Crystal	Symmetry	Functional	Result
Cs2TlAlF6	Fm-3m, #225	HSE06	calculated energy band gap 6.78 eV
LiBaSrAlO4	Cmc21, #36	PBE	ρ 4.52 g/cm3; formation energy with respect to competing phases 47 meV per atom; cohesive energy E_c 5.26 eV per atom
K2BaP6	P6/mcc, #192	PBEsol	E_f -0.57 eV per atom
ordered Cs0.5Rb0.5Si	C2/c, #15	r2SCAN	E_f -0.14 eV per atom
Li3P2O2N3	Cmc21, #36	r2SCAN	V/N 9.5 Å^3/atom
MgBeCl4	I-4	PBE	ρ 1.78 g/cm3; formation energy with respect to competing phases 43 meV per atom; cohesive energy E_c 3.47 eV per atom
LiTl2FeCl6	P4/mbm, #127	mBJ	calculated difference between the lowest direct gap and the fundamental band gap in mBJ 0.10 eV
MgNbF6	Fm-3m, #225	r2SCAN	maximum local moment m_max 0.48 μ_B; magnetic polarization J 0.00 T; ferromagnetic stabilization energy relative to the lowest competing magnetic order -1 meV per magnetic atom